| formula | space group | case | method | remark | result |
|---|---|---|---|---|---|
| TiMoS2Se2 | P3m1 | - | PBE+D3(BJ) | doubtful | density of states within about 0.2 eV of the Fermi level 0.215 states/eV per atom |
| SiTiN2F2 | Cmmm | on the lattice of SiGeN2F2 | PBE+D3(BJ) | doubtful | density of states within about 0.2 eV of the Fermi level 0.262 states/eV per atom; largest spin moment on one atom 0.297 μB |